Calculated properties

We ran DFT (r2SCAN) on Ti4VN4 (space group I4/m) and found that its net spin moment is 0.2 μ_B/atom.
When Ti2Fe3Al (space group P63/mmc) (double counting: fixed, bands: pbesol, kelvin: 600) is calculated with PBEsol+DMFT at 600 K with a fixed double counting, paramagnetic, the DMFT-calculated electronic gap of the paramagnet is 0.0 eV, the DMFT mass enhancement is 2.40, the γ<sub>DMFT</sub> per f.u. is 101.3 mJ/(mol K²), the max. long-lived local moment m<sub>z</sub> (DMFT, PM phase) is 1.00 μ_B and the largest equal-time local moment ⟨m_z²⟩^(1/2) from dynamical mean-field theory (DMFT) is 1.99 μ_B.
When trigonal CrNi<sub>2</sub>Ir (space group P3<sub>1</sub>21, #152) is calculated with DFT (r2SCAN), the net spin moment is 0.6 μ_B/atom.
We ran DFT (r2SCAN) on rocksalt CaTe (NM calculation) and found that its calculated smallest direct gap is 3.06 eV.
When monoclinic CuVF<sub>4</sub> (space group P2<sub>1</sub>/c, #14) is calculated with r2SCAN+U (remark: the magnetic order is undecided), the maximum local magnetic moment is 1.56 μ_B, the magnetic polarization J is 0.28 T and the energetic preference for ferromagnetism over the lowest-lying alternative ordering is 0.5 meV per magnetic atom.
When Ta3MoS8 (space group Cm) is calculated with r2SCAN+rVV10, the volume per atom is 19 Å³/atom.
We ran r2SCAN+U on FeO (space group P2) and found that its largest altermagnetic band splitting is 0.35 eV, its average altermagnetic (AM) splitting of opposite-spin bands is 0.070 eV and its stabilization energy of the best altermagnetic state over the best non-altermagnetic state is 6.5 meV per magnetic atom.
When hexagonal Y<sub>3</sub>CuO<sub>5</sub> (space group P6<sub>3</sub>/mmc, #194) is calculated with DFT (r2SCAN), the enthalpy of formation is -3.1 eV atom⁻¹.
When ScNiAs (space group F-43m) is calculated with DFT (r2SCAN), the ρ is 6.10 g cm⁻³, the signed distance to the hull of all other phases (positive above) is 7 meV/atom and the cohesive energy per atom is 4.93 eV atom⁻¹.
We ran r2SCAN+U on triclinic Li<sub>10</sub>Fe<sub>6</sub>V(PO<sub>4</sub>)<sub>8</sub> (space group P1, #1) and found that its modulus of rigidity is 47 GPa and its modulus of elasticity is 120 GPa.
When BaTi2Se5 (space group P21/m) is calculated with DFT (r2SCAN), the volume per atom is 26 Å³/atom.
We ran r2SCAN+rVV10 on CuFe2HfC2O4F12 (space group C2/c) and found that its incompressibility is 57 GPa.